Calculated properties

Formula; Case; Functional; Remark; Result
interstitial Rh in amorphous In2O3; net charge -1, mean of per-cell minimum-energy sites; r2SCAN; "this method missed its lab check; a learned potential made the glass"; distance from Rh to its nearest atom 2.05 Å
SnO2:Br (P42/mnm, 1.04% of O sites, [Br] = 5.7×10²⁰ cm⁻³); neutral dopants in a periodic supercell, undoped r2SCAN lattice parameters, C2v site symmetry, without SOC; TASK on r2SCAN geometries; "the same calculation in HSE06 missed its lab check; another form is close in energy, and other methods may prefer it"; calculated change in the band gap on doping (between the host-like band edges) -0.034 eV